* LiBiPb2O6 (R3): DFT (PBEsol) (remark: doubtful) mean electron effective mass 2.29 electron masses
* LaLuGeI2, 2D sheet, isotropic in-plane strain of +1.2%: DFT (PBEsol) mean electron effective mass 0.24 electron masses
* rhombohedral YSc2In2N5 (R-3m), +1% strain applied along the [1-100] axis: DFT (PBEsol) (remark: doubtful) mean electron effective mass 0.56 electron masses
* rhombohedral LiCd5O3F5 (R3m), biaxially strained by -1% in the (0001) plane: DFT (PBEsol) mean electron effective mass 0.25 electron masses
* monoclinic ordered Ge0.5Si2.5N4 (Pm), biaxially strained by -4.5% in the (001) plane: GFN1-xTB (tight binding) mean electron effective mass 0.74 electron masses
* anatase titanium dioxide, biaxially strained by -1.2% in the (001) plane: DFT (PBE) mean electron effective mass 0.61 electron masses [experiment: unstrained TiO2 (anatase, I41/amd): electron mass = 1 m_e (approximate)]
* 2H-Si0.5Ge0.5, -0.75% strain applied along the [1-100] axis: DFT (PBEsol) (remark: doubtful: the gap is so narrow that the bands may be inverted) mean electron effective mass 0.27 electron masses
* rhombohedral K4CdAs2 (R-3m): DFT (PBEsol) mean electron effective mass 0.23 electron masses
* InGaSe2, sheet: DFT (PBEsol) mean electron effective mass 0.15 electron masses
* trigonal ordered Ga0.25Al0.75N (P3m1), biaxially strained by +1.5% in the (0001) plane: revPBE+D3(BJ) mean electron effective mass 0.27 electron masses
* orthorhombic ZnSiN2 (Pna21), +1% biaxial strain in the (001) plane: r2SCAN meta-GGA mean electron effective mass 0.34 electron masses
* Sr3HfTi2O9 (P4/mmm): r2SCAN meta-GGA mean electron effective mass 0.68 electron masses